Calculated properties

With r2SCAN, we obtain for substitutional Fe on the Ga site neighboring substitutional Mg on the Ga site in monoclinic gallium(III) oxide (most favourable atomic arrangement for each defect charge) (remark: the supercell may bias an open shell's anisotropy; not checked against measurements) a lowest principal value of the elastic dipole (positive if it expands the crystal) (charge +1, Fermi level at the valence band top) of -1.9 eV, a middle principal value of the elastic dipole (positive if it expands the crystal) (charge +1, Fermi level at the valence band top) of -1.0 eV and a highest principal value of the elastic dipole (positive if it expands the crystal) (charge +1, Fermi level at the valence band top) of -0.9 eV.